Relaxed structures from a DFT study of Zn on Ga's site next to a vacancy of Ga in GaN (P63mc)

They can include metastable forms, forms that only their symmetry keeps from distorting, and reference structures, such as a clean host or a free molecule. Many lattices were held, and may come from another functional. Learned potentials proposed many of the starting structures, and made any amorphous part.

A supercell with the defect (76 Ga, 78 N and 1 Zn atoms, charge -1, net moment 1 μB), relaxed in HSE06:
155
Lattice="11.1438 -2.7574 5.1846 -1.592 -8.2721 10.3692 6.3679 -5.5148 -10.3692" pbc="T T T"
N 7.965 -6.431 -8.42
Ga 6.38 -7.358 -7.78
N 6.376 -7.355 -5.825
N 9.556 -7.346 -5.826
N 12.735 -7.349 -5.836
N 4.793 -4.612 -5.819
Ga 6.372 -9.196 -5.188
Ga 9.555 -9.185 -5.184
Ga 4.784 -6.446 -5.183
Ga 7.962 -6.432 -5.185
Ga 11.147 -6.43 -5.193
N 14.327 -6.675 -3.312
N 6.368 -9.191 -3.233
N 9.549 -9.191 -3.229
N 12.73 -9.194 -3.23
N 15.928 -9.197 -3.228
N 4.779 -6.438 -3.232
N 7.956 -6.434 -3.23
N 11.132 -6.441 -3.241
N 3.185 -3.693 -3.218
N 6.362 -3.676 -3.228
Ga 4.775 -10.112 -2.59
Ga 7.955 -10.114 -2.592
Ga 11.136 -10.116 -2.592
Ga 14.329 -10.103 -2.592
Ga 6.365 -7.357 -2.587
Ga 9.54 -7.358 -2.586
Ga 12.686 -7.363 -2.564
Ga 15.972 -7.359 -2.572
Ga 4.775 -4.601 -2.585
Ga 7.948 -4.595 -2.587
N 11.067 -4.637 -0.655
N 6.369 -12.861 -0.629
N 4.773 -10.112 -0.647
N 7.956 -10.111 -0.638
N 11.141 -10.113 -0.639
N 14.326 -10.103 -0.639
N 3.182 -7.352 -0.647
N 6.363 -7.357 -0.635
N 9.542 -7.366 -0.636
N 12.725 -7.358 -0.631
N 4.772 -4.6 -0.633
N 7.939 -4.597 -0.636
N 3.192 -1.843 -0.635
Ga 11.143 -11.951 -0.003
Ga 4.779 -11.941 -0.001
Ga 7.958 -11.947 -0.002
Ga 14.326 -11.943 -0.002
Ga 6.357 -9.197 0.01
Ga 9.544 -9.195 0
Ga 12.731 -9.195 0.002
Ga 14.335 -6.474 0.007
Ga 4.767 -6.442 0.014
Ga 7.954 -6.435 0.001
Ga 11.132 -6.422 0.01
Ga 3.184 -3.675 0
Ga 6.359 -3.678 0.001
Ga 9.548 -3.684 -0.003
Ga 1.595 -0.918 -0.015
Ga 3.185 -9.189 0.064
N 9.555 -14.704 1.948
N 14.329 -11.945 1.948
N 3.24 -9.163 1.941
N 12.739 -9.191 1.95
N 1.604 -6.422 1.946
N 4.789 -11.947 1.955
N 7.967 -11.947 1.952
N 11.148 -11.947 1.951
N 6.386 -9.197 1.959
N 9.557 -9.19 1.952
N 4.779 -6.419 1.963
N 7.958 -6.433 1.956
N 11.14 -6.436 1.963
N 3.188 -3.67 1.955
N 6.369 -3.672 1.955
N 9.548 -3.679 1.955
Ga 6.375 -12.863 2.587
Ga 9.554 -12.868 2.58
Ga 12.744 -12.863 2.586
Ga 4.736 -10.089 2.585
Ga 7.964 -10.108 2.591
Ga 11.147 -10.104 2.583
Ga 14.329 -10.111 2.597
Ga 3.176 -7.403 2.586
Ga 6.359 -7.358 2.587
Ga 9.55 -7.351 2.592
Ga 12.732 -7.352 2.596
Ga 1.604 -4.597 2.596
Ga 4.777 -4.595 2.593
Ga 7.961 -4.594 2.591
Ga 11.155 -4.589 2.592
Ga 3.186 -1.835 2.587
Ga 6.37 -1.836 2.58
N 14.336 -15.624 4.533
N 6.371 -12.868 4.544
N 9.551 -12.869 4.53
N 12.739 -12.863 4.541
N 4.804 -10.111 4.549
N 7.973 -10.111 4.545
N 11.15 -10.101 4.53
N 6.373 -7.349 4.547
N 9.551 -7.35 4.546
N 12.734 -7.35 4.549
N 1.606 -4.58 4.549
N 4.782 -4.585 4.55
N 7.96 -4.589 4.549
N 3.192 -7.341 4.551
N 11.138 -4.598 4.559
N 1.633 -10.139 4.781
Ga 12.743 -14.692 5.136
Ga 11.154 -11.947 5.139
Ga 4.781 -11.94 5.187
Ga 7.963 -11.948 5.179
Ga 3.222 -9.175 5.173
Ga 6.381 -9.191 5.181
Ga 9.559 -9.189 5.182
Ga 12.745 -9.191 5.184
Ga 1.59 -6.435 5.183
Ga 4.777 -6.429 5.178
Ga 7.96 -6.43 5.182
Ga 11.144 -6.433 5.187
Ga 6.37 -3.669 5.182
Ga 9.555 -3.672 5.183
N 7.94 -11.945 7.129
N 10.912 -11.816 7.05
N 3.197 -9.186 7.147
N 6.373 -9.188 7.139
N 9.544 -9.174 7.13
N 1.594 -6.431 7.143
N 4.778 -6.433 7.137
N 7.958 -6.424 7.137
N 11.149 -6.436 7.142
Ga 9.504 -12.898 7.816
Ga 1.585 -10.104 7.763
Ga 4.779 -10.108 7.777
Ga 7.965 -10.108 7.777
Ga 11.162 -10.053 7.808
Ga 0.001 -7.364 7.774
Ga 3.181 -7.352 7.774
Ga 6.369 -7.351 7.773
Ga 9.55 -7.342 7.78
N 4.78 -10.11 9.733
N 7.961 -10.109 9.73
N 11.146 -10.021 9.71
N 3.185 -7.351 9.732
N 6.368 -7.35 9.728
N 9.543 -7.333 9.73
Zn 11.104 -11.921 10.356
Ga 3.184 -9.193 10.362
Ga 6.374 -9.192 10.365
Ga 9.562 -9.185 10.363
N 6.372 -9.188 12.321
N 9.554 -9.186 12.319
N 11.142 -11.948 12.397
Ga 7.972 -10.113 12.948
